Calculated properties

Q: What does rVV10 give for a sheet of ZrSe2Br2 [P-1] (2 layers)?
A: The ionization potential is 5.90 eV.

Task: estimate the HSEsol result for the (001) face of ZnMoO4 [#13] (9.7 Å film).
Answer: ionization potential 8.99 eV

Task: estimate the DFT-r2SCAN result for the (11-20) surface of AgGaTe2 [R3m] (4.4 Å film).
Answer: ionization potential 5.77 eV

Q: What does DFT-PBEsol give for the (010) face of B3PAsSb [#8] (3.4 Å film)?
A: The ionization potential is 5.30 eV.

Task: estimate the DFT-r2SCAN result for the (11-20) face of Si4CGe3 [#156] (7.4 Å film).
Answer: ionization potential 5.08 eV

Task: estimate the HSE06+D3(BJ) result for a sheet of Bi2Sb4S4Te5 [Cm] (2 layers) (remark: doubtful).
Answer: ionization potential 5.24 eV

Task: estimate the SCAN result for Se substituting for S in a sheet of HfS2 (1 in 24).
Answer: ionization potential 6.68 eV

Q: What does DFT-r2SCAN give for the (010) face of Al2B2N3As [#8] (6.6 Å film)?
A: The ionization potential is 4.54 eV.

Q: What does DFT-HSE06 give for the (100) face of Ga2BAs3 [#119] (7.5 Å film)?
A: The ionization potential is 5.01 eV.

Q: What does DFT-r2SCAN give for the (010) face of BeZnS2 [#26] (12.5 Å film)?
A: The ionization potential is 6.26 eV.

Q: What does DFT-r2SCAN give for the (001) face of DyVO4 [#88] (5.6 Å film) (remark: doubtful: the cell isn't fully relaxed)?
A: The ionization potential is 6.51 eV.

Q: What does HLE16 give for the (010) face of Cd4HgS3Se2 [#160] (4.2 Å film)?
A: The ionization potential is 7.36 eV.

Q: What does DFT-r2SCAN give for the (100) surface of LaAgO [P4/nmm] (10.0 Å film)?
A: The ionization potential is 2.32 eV.

Q: What does rVV10 give for a 2D sheet of gamma-PdCl2 (1 layer)?
A: The ionization potential is 6.57 eV.

Task: estimate the DFT-HSE06 result for the (010) surface of GaAlS2Se [Cm] (5.6 Å film) (remark: doubtful: the cells may differ in a second way, such as a distortion that only some of them made, so their differences needn't come from the stated change).
Answer: ionization potential 7.02 eV

Q: What does r2SCAN+D3(BJ) give for a sheet of HfTiS2Se2 [Pm] (1 layer)?
A: The ionization potential is 5.82 eV.